Calculated properties

ZnInGaO4 (indium gallium zinc oxide) in R3m, rhombohedral, Ga-site Hf, ordered host, defect charge +1, defect density 1E20/cm³, carrier scattering of phonons omitted, direction-averaged / HSE06 (partly with r2SCAN force constants) + T-matrix and Boltzmann transport (remark: the same calculation in r2SCAN missed its lab check on dopants that give free carriers; the defect's scattering is probably a little low; the real, disordered material conducts heat much less well; probably a little high, from the phonon mesh) / lattice thermal conductivity reduction at 300 K: 15 % / 1/κ_defective − 1/κ_pristine at 300 K: 7.1 m K/kW